Calculated properties

an extra Fe atom in amorphous Al2O3, charge +2, mean over cells by r2SCAN meta-GGA (remark: a learned potential made the glass) -> Bader charge on the iron (Fe) atom before migration 1.39 e, total magnetisation at the starting point of the migration path 4 Bohr magnetons, Fe nearest-neighbor distance before migration 1.91 angstrom, network deformation energy of the glass in the initial configuration of the diffusion hop 2.50 eV
TaN in P-62m, Fe on N's site by r2SCAN meta-GGA -> partial charge on iron from Bader analysis -0.92 e, local magnetic moment on Fe 0 Bohr magnetons, V_rel 9.5 Å3, shortest Fe-Ta interatomic distance 2.10 angstrom, shortest Fe-N interatomic distance 2.14 angstrom
cubic zirconium(III) nitride in Fm3̄m, No. 225, Fe dopant on a N site by r2SCAN meta-GGA -> partial charge on iron from Bader analysis -1.87 e, local magnetic moment on Fe 0 Bohr magnetons, V_rel 10.4 Å3, shortest Fe-Zr interatomic distance 2.35 angstrom
Ta4N3 in I4/mmm, Fe migration by the interstitial mechanism, vacancy-ordered rock-salt structure by r2SCAN meta-GGA -> q_Bader(Fe) at the transition state -0.07 e, local magnetic moment on Fe in the transition state 0 Bohr magnetons, relaxation volume at the saddle point 18.8 Å3, nearest iron-nitrogen distance at the transition state 1.83 angstrom, nearest iron-tantalum distance at the transition state 2.06 angstrom